Computed values

compound & symmetry & case & functional & remark & heat of formation [eV atom⁻¹] \\
\hline
TiIrGe & P-62m & - & LAK & doubtful: it includes the strain energy of another functional's geometry & -0.75 \\
Zn4AlGaO7 & P63/mmc & - & MACE-MPA-0+D3(BJ) (machine-learned potential) & - & -1.92 \\
C$_{2}$H$_{4}$P$_{4}$ & Cc & - & MS-B86bl & doubtful: it includes the strain energy of another functional's geometry & 0.10 \\
TiVS$_{2}$Se$_{2}$ & P-6m2 & - & r²SCAN+rVV10 & doubtful: it includes the strain energy of another functional's geometry & -1.08 \\
ordered In$_{0.5}$Ga$_{0.5}$Te$_{0.75}$S$_{0.25}$ & Cmcm & - & PET-OMAD-S (machine-learned potential) & - & -0.32 \\
Mn3CoPt4 & C2/m & - & PET-OMat-S (machine-learned potential) & not the ground state & -0.31 \\
Cu$_{3}$Si$_{2}$GeP$_{6}$ & C2 & - & PBEsol & - & -0.14 \\
V$_{3}$Si$_{5}$Ge & C2 & - & r2SCAN & - & -0.39 \\
Cu3VSe2Te2 & R3m & - & HSE06 & - & -0.49 \\
C$_{16}$H$_{16}$N$_{2}$Se$_{4}$ & P-1 & - & r²SCAN+D3(BJ) & - & 0.03 \\
chloroaniline (C$_{6}$H$_{6}$ClN) & P2$_{1}$/m & - & r²SCAN+D4 & doubtful: it includes the strain energy of another functional's geometry & -0.11 \\
Li2InAsI6 & R-3 & - & MACE-MPA-0 (machine-learned potential) & - & -0.80 \\
LaPd$_{5}$Al$_{4}$ & P4/mmm & - & r2SCAN & - & -0.85 \\
Zr$_{4}$Ir$_{2}$Co & R-3m & - & PET-OMat-S (machine-learned potential) & - & -0.62 \\
TiMn$_{2}$P$_{2}$ & I4/mmm & - & PBEsol & - & -0.79 \\
NaCuNiSe$_{2}$ & Cm & - & SevenNet-0 (machine-learned potential) & - & -0.47 \\
Ag$_{7}$Bi$_{3}$ & C2/m & - & vdW-DF2 & doubtful: it includes the strain energy of another functional's geometry & 0.22 \\
Pb$_{3}$MgS$_{4}$ & P4/mmm & - & PET-MAD-S 1.6 (machine-learned potential) & - & -0.88 \\
Cu2ZnGa2S5 & Cm & - & PBEsol & - & -0.64 \\
C2H2Cl4 & P21/c & - & LAK & doubtful: it includes the strain energy of another functional's geometry & -0.38 \\
AgZnAlSe$_{3}$ & Cm & Cm order with 57% unlike pairs & GAM & doubtful: it includes the strain energy of another functional's geometry & -0.31 \\
TiNb$_{2}$Mn$_{3}$ & P4/mmm & - & PET-OMat-S (machine-learned potential) & - & -0.21 \\
C$_{4}$H$_{9}$PO$_{4}$S & Pc & - & optB88-vdW & doubtful: it includes the strain energy of another functional's geometry & -0.48 \\
AlMo & C2/m & - & optPBE-vdW & - & -0.14 \\